Calculated properties

Q: What does DFT (PBEsol) give for the rock-salt SrS(110) surface (12.7 Å thick layer)?
A: The surface energy γ is 0.89 J m⁻².

Task: estimate the EAM (force field) result for Fe$_{3}$Co$_{2}$ (Fmmm).
Answer: lowest optical phonon frequency at Γ (imaginary shown as negative) 40.98 cm-1

Q: What does DFT (PBE) give for Si$_{3}$Ge$_{5}$ (P$\bar{4}$3m) (remark: doubtful)?
A: The ΔH$_{mix}$ from the Fd$\bar{3}$m end members Ge and Si is 26.37 meV atom⁻¹.

Task: estimate the DFT (PBE) result for the hcp Zn(0001) surface (P6$_{3}$/mmc) (7.4 Å thick layer).
Answer: average nearest-neighbor distance ⟨d$_{NN}$⟩ 2.633 Å, slab thickness d between the centres of the outermost atoms 5.062 Å and shortest interatomic contact 2.633 Å

Task: estimate the hybrid DFT (HSE06) result for the Zn$_{2}$SeTe(11$\bar{2}$0) surface (P3m1) (8.3 Å thick layer).
Answer: E$_{vac}$ − E$_{VBM}$ 6.03 eV

Q: What does DFT (PBEsol) give for the Co$_{2}$Cu$_{2}$Al(001) surface (I4/mmm) (7.3 Å thick layer) (remark: doubtful: it includes the strain energy of another functional's geometry)?
A: The surface energy γ is 2.16 J m⁻².

Task: estimate the DFT (PBE) result for GeSi$_{2}$N$_{4}$ (P2$_{1}$/m).
Answer: cell volume per atom 11.3 Å³/atom

Q: What does rVV10 give for WMoS$_{2}$Te$_{2}$ (Cm)?
A: The hole conductivity effective mass (directional harmonic mean) is 1.821 mₑ, the Voigt–Reuss–Hill shear modulus is 25.44 GPa, the E$_{Hill}$ is 64.00 GPa and the Poisson's ratio (Voigt–Reuss–Hill average) is 0.258.

Task: estimate the HSE06@PBE result for the MgZn$_{5}$O$_{6}$(10$\bar{1}$0) surface (P31m) (14.6 Å thick layer).
Answer: computed minimum direct band gap 3.152 eV

Task: estimate the PET-OMat-S (machine-learned potential) result for MgZrO$_{3}$ (R3c).
Answer: cell volume per atom 11.8 Å³/atom

Task: estimate the PET-OMat-S (machine-learned potential) result for Co$_{2}$Cu (I4/mmm).
Answer: E$_{f}$ 0.10 eV per atom

Task: estimate the r2SCAN+D4 result for an ultrathin sheet of MgCdI$_{4}$ (C2/m) (2-layer).
Answer: cleavage energy E$_{cl}$ 0.15 J m⁻²

Task: estimate the PET-OMat-S (machine-learned potential) result for TiMoSi2 (Pmn21) (remark: without LO-TO splitting).
Answer: highest phonon wavenumber at q = 0 (without LO–TO splitting) 426 cm-1

Q: What does PBE+D3(BJ) give for TiSnS2Se2 (Cm)?
A: The cell volume per atom is 22.3 Å³/atom.

Q: What does DFT (LDA) give for the HfO$_{2}$(100) surface (Pca2$_{1}$) (7.9 Å thick layer)?
A: The E$_{vac}$ − E$_{VBM}$ is 7.43 eV.

Q: What does PET-OMat-S (machine-learned potential) give for the (100) surface of CoCuAl2 (Pmn21) (4.1 Å film)?
A: The surface energy γ is 1.37 J m⁻².